Formula, System, Method, Result
WF6 + SiH2I2 → WF5I + SiH2FI ligand-exchange transition state in the gas phase, on the S = 0 spin surface, ωB97X-D3(BJ), length of the developing silicon–fluorine bond 1.79 Å; MBO(Si···F) for the bond being formed 0.61
gaseous SiF3(NMe2)⁺, "doublet, cation of: (dimethylamino)trifluorosilane", ωB97X-D3(BJ), distance from the silicon centre to a ligand fluorine atom 1.554 Å; r(Si-N) 1.808 Å; min ∠F-Si-F 113 deg; maximum F–Si–F valence angle 114 deg; ∠F–Si–N 105 deg
gaseous SiF4(CO), -, PBE0-D3(BJ), Si-F bond length (central atom to ligand) 1.561 Å; Si-C bond length (central atom to ligand) 3.421 Å; IAO atomic charge at the Si centre 2.15 e; Bader partial charge on the Si centre 3.35 e
WF6 + SiH2Cl2 → WHF5 + SiHCl2F ligand-exchange transition state in the gas phase, on the S = 0 spin surface, ωB97X-D3(BJ), length of the developing silicon–fluorine bond 1.83 Å; MBO(Si···F) for the bond being formed 0.58
intermediate in the aqueous cleavage of the Si-F bond of Si(OSiH3)2(OH)-F (a cluster model of fluorinated SiO2) by acid hydrolysis with H3O⁺, "3 further explicit waters, etchant at 1 mol/L, associative path; at this point: adduct", B3LYP-D4/C-PCM, Si(central)–F(leaving) bond length 1.693 Å
the transition state of the gas-phase reaction WF6 + Si(CH3)(OSiH3)3 → W(CH3)F5 + SiF(OSiH3)3, singlet path; second reactant: a molecular model of a methyl; surface modeled: a low-k organosilicate, ωB97X-D3(BJ), length of the developing silicon–fluorine bond 1.88 Å; MBO(Si···F) for the bond being formed 0.52
the second intermediate in the aqueous cleavage of the Si-F bond of Si(OSiH3)(OH)2-F (a cluster model of fluorinated SiO2) by water, "3 further explicit waters, in pure water, associative path; at this point: adduct", B3LYP-D4/C-PCM, Si(central)–F(leaving) bond length 1.746 Å
second transition state in the aqueous cleavage of the Si-F bond of Si(OSiH3)3-F (a cluster model of fluorinated SiO2) by water (helped by HF), "3 further explicit waters, etchant at 1 mol/L, associative path; at this point: Si-F breaks", B3LYP-D4/C-PCM, Si(central)–F(leaving) bond length 2.088 Å; absolute value of the imaginary frequency 128 1/cm